Calculated properties

| crystal | symmetry | system | method | remark | effective mass of electrons [m_0] |
|---|---|---|---|---|---|
| Sc2InAl2N5 | R-3m | +1.5% (0001) biaxial strain | GGA-PBEsol | - | 0.42 |
| Si2GeO6 | C222 | - | GGA-PBEsol | - | 0.54 |
| AsI3 | R-3 | at 1.5 GPa | rev-vdW-DF2 | - | 0.37 |
| Ba2CaWO6 | I4/m | -4.5% biaxial strain in the (110) plane, other dimensions held | vdW-DF | doubtful | 0.87 |
| Cs2RbAsBr6 | Fm-3m | +1.5% (001) biaxial strain | r²SCAN | - | 0.54 |
| ordered W0.75Mo0.25S2 | Imm2 | [100] axis strained uniaxially by -2% | GFN1-xTB (tight binding) | doubtful | 1.20 |
| Ca2HfSnO6 | Pmm2 | - | RPBE | - | 0.39 |
| double perovskite Cs2AgInF6 | Fm-3m | - | r2SCAN+D3(BJ)+SOC | - | 0.45 |